Simulation summary

According to r2SCAN meta-GGA, Sc₇Cl₁₂ (R3) has a hole effective mass in the ab plane of 38 m₀ and a m*h,∥c of 28 m₀.
At the r²SCAN+rVV10 level, beta-dialuminum tritelluride shows a hole mass 4° off the a-axis of 0.60 m₀, a hole mass along the b-axis of 6.7 m₀ and a hole effective mass at 4° from the normal to the ab plane of 8.7 m₀.
At the r²SCAN+U+rVV10 level, C₂H₆KO₁₀P₂V₂ (P1̄) shows a hole effective mass at 13° from [111̄] of 20 m₀.
According to r²SCAN+rVV10, Rb₂KMg₂Cl₇ (I4/mmm) has a hole effective mass in the ab plane of 4.0 m₀ and a m*h,∥c of 17 m₀.
According to r²SCAN+rVV10, SrCaCdBi₂ (Cmc2₁) has a hole mass along the b-axis of 0.065 m₀, a hole effective mass along the a axis of 0.56 m₀ and a m*h,∥c of 1.3 m₀.
At the r²SCAN+U level, Rb3NaMn2O8 (P-3m1) shows a hole effective mass in the ab plane of 4.4 m₀ and a m*h,∥c of 12 m₀.
According to r²SCAN+rVV10, C₇H₁₇EuO₁₁ (P1̄) has a hole effective mass at 12° from [11̄0] of 29 m₀.
At the r²SCAN+rVV10 level, KTaS₄ (C2/c) shows a hole mass along the b-axis of 1.7 m₀, a hole effective mass at 5° from [101̄] of 2.1 m₀ and a hole effective mass at 4° from [101] of 2.9 m₀.
At the r2SCAN meta-GGA level, Na₃P₃O₆N₃H₃·H₂O (C2) shows a hole effective mass at 14° from the normal to the ab plane of 12 m₀ and a hole mass along the b-axis of 24 m₀.
According to r²SCAN+U, AcBiCr₂O₆ (R3) has a hole effective mass in the ab plane of 3.5 m₀ and a m*h,∥c of 5.0 m₀.
At the r2SCAN meta-GGA level, KLi₂Bi₃S₆ (C2/m) shows a hole mass along the b-axis of 0.57 m₀, a hole effective mass at 4° from the normal to the ab plane of 2.5 m₀ and a hole mass 4° off the a-axis of 6.8 m₀.
At the r2SCAN meta-GGA level, Sb2(PO4)3 (R-3) shows a hole effective mass in the ab plane of 11 m₀ and a m*h,∥c of 26 m₀.